First-principles data

| Formula | Theory | Remark | Result |
|---|---|---|---|
| film of orthorhombic Si$_{2}$CN$_{4}$(100) on cubic Ca$_{3}$SnO(110) | r2SCAN+rVV10 | - | W$_{sep}$ 1.39 J m-2; shortest distance across the interface 2.43 Å; interface dipole potential step ΔV 1.98 eV |
| film of cubic SrO(100) on cubic PbSe(110) | r2SCAN+rVV10 | - | W$_{sep}$ 0.54 J m-2; shortest distance across the interface 2.33 Å; interface dipole potential step ΔV -1.32 eV |
| P63/mmc AuSn(10-11) on Fd-3m ZnAl2S4(110) | r2SCAN+rVV10 | this method failed a lab check: work of separation | W$_{sep}$ 0.67 J m-2 |
| film of orthorhombic AuSn$_{4}$(010) on cubic PbTe(100) | r2SCAN+rVV10 | this method failed a lab check: work of separation | W$_{sep}$ 0.55 J m-2 |
| film of cubic NbIr$_{3}$(110) on hexagonal CuScO$_{2}$(11$\bar{2}$0) | r2SCAN+rVV10 | this method failed a lab check: work of separation | W$_{sep}$ 2.24 J m-2 |
| film of hexagonal Cd(0001) on cubic ScPtSb(110) | r2SCAN+rVV10 | this method failed a lab check: work of separation | W$_{sep}$ 1.30 J m-2 |
| film of cubic K$_{2}$PdCl$_{6}$(110) on cubic Ag$_{2}$MoO$_{4}$(110) | r2SCAN+rVV10 | - | W$_{sep}$ 0.76 J m-2; shortest distance across the interface 2.50 Å; interface dipole potential step ΔV 0.33 eV |
| film of cubic Pt(111) on cubic GeTe(111) | r2SCAN+rVV10 | this method failed a lab check: work of separation | W$_{sep}$ 1.96 J m-2 |
| film of cubic ZnSe(110) on orthorhombic NdRhO$_{3}$(001) | r2SCAN+rVV10 | - | W$_{sep}$ 1.68 J m-2; shortest distance across the interface 1.97 Å; interface dipole potential step ΔV 0.34 eV |
| film of tetragonal Cu$_{2}$CdGeSe$_{4}$(103) on monoclinic AlGa$_{3}$N$_{4}$(010) [wurtzite (11-20)] | r2SCAN+rVV10 | - | W$_{sep}$ 0.68 J m-2; shortest distance across the interface 1.90 Å; interface dipole potential step ΔV 0.43 eV |
| Pm-3m NiAl(110) on P-1 In4Sn3O12(001) | r2SCAN+rVV10 | this method failed a lab check: work of separation | W$_{sep}$ 2.11 J m-2 |
| film of cubic Cu$_{15}$Si$_{4}$(100) on tetragonal Mg$_{2}$NF(001) | r2SCAN+rVV10 | this method failed a lab check: work of separation | W$_{sep}$ 1.58 J m-2 |
| film of orthorhombic GdAlO$_{3}$(100) on tetragonal ZrO$_{2}$(100) | r2SCAN+rVV10 | - | W$_{sep}$ 2.20 J m-2; shortest distance across the interface 2.14 Å; interface dipole potential step ΔV -0.22 eV |
| R-3m NaTmS2(10-14) on P-3m1 BaMg2Sb2(0001) | r2SCAN+rVV10 | - | W$_{sep}$ 0.79 J m-2; shortest distance across the interface 2.54 Å; interface dipole potential step ΔV -0.62 eV |
| film of tetragonal AgLaOS(001) on cubic InAs(100) | r2SCAN+rVV10 | - | W$_{sep}$ 1.22 J m-2; shortest distance across the interface 2.47 Å; interface dipole potential step ΔV 0.44 eV |
| film of cubic Nb$_{3}$Au(100) on cubic Y$_{2}$C$_{3}$(100) | r2SCAN+rVV10 | - | W$_{sep}$ 2.79 J m-2; shortest distance across the interface 2.06 Å; contact potential difference 0.15 eV |
| film of orthorhombic Ru$_{2}$Si(010) on cubic TiNiSn(110) | r2SCAN+rVV10 | this method failed a lab check: work of separation | W$_{sep}$ 4.14 J m-2 |
| film of rhombohedral MgCN$_{2}$(01$\bar{1}$2) on tetragonal CaWO$_{4}$(001) | r2SCAN+rVV10 | - | W$_{sep}$ 0.53 J m-2; shortest distance across the interface 2.12 Å; interface dipole potential step ΔV 0.09 eV |
| film of rhombohedral Bi$_{2}$Te$_{3}$(0001) on trigonal ZrS$_{2}$(0001) | r2SCAN+rVV10 | - | W$_{sep}$ 0.25 J m-2; shortest distance across the interface 3.55 Å; interface dipole potential step ΔV -0.49 eV |
| film of hexagonal Ru$_{2}$B$_{3}$(10$\bar{1}$0) on orthorhombic PtF$_{4}$(110) | r2SCAN+rVV10 | this method failed a lab check: work of separation | W$_{sep}$ 3.17 J m-2 |
| film of tetragonal Sr$_{2}$TiO$_{4}$(001) on cubic BaO(100) | r2SCAN+rVV10 | - | W$_{sep}$ 1.41 J m-2; shortest distance across the interface 2.57 Å; interface dipole potential step ΔV 0.04 eV |
| film of TiO$_{2}$(112) [I4$_{1}$/amd] on cubic SrTiO$_{3}$(100) | r2SCAN+rVV10 | - | W$_{sep}$ 1.53 J m-2; minimum film–substrate interatomic distance 1.84 Å; interfacial dipole shift 1.28 eV |
| film of trigonal Te(10$\bar{1}$0) on cubic LaP(100) | r2SCAN+rVV10 | - | W$_{sep}$ 0.62 J m-2; shortest distance across the interface 2.55 Å; interface dipole potential step ΔV 1.06 eV |
| film of tetragonal Ga$_{2}$AsP(112) [zincblende (110)] on orthorhombic Bi$_{2}$MoO$_{6}$(100) | r2SCAN+rVV10 | - | W$_{sep}$ 0.95 J m-2; shortest distance across the interface 1.93 Å; interface dipole potential step ΔV 0.18 eV |